Simulation summary

crystal  system  theory  remark  result
amorphous Nb2O5  reaction Nb-O + H2O → Nb-OH + H-O of one molecule with one Nb-O bond, at the bond with the lowest transition state found  r²SCAN+rVV10  barely checked against measurements; a learned potential made the glass; probably about 0.2 eV too low, to judge by coupled cluster on molecules; the search is unsure in glasses with a metal; the molecule may have easier ways to react; the attacked bond doesn't fully break  activation barrier (from the molecule's lowest state beside the bond) 0.72 eV
the gas-phase reaction BiH2(OtBu) → BiH2(OH) + Me2C=CH2  -  ωB97M(2)//PBE0-D3(BJ)  not checked against measurements  reaction enthalpy at 298 K 64.7 kJ/mol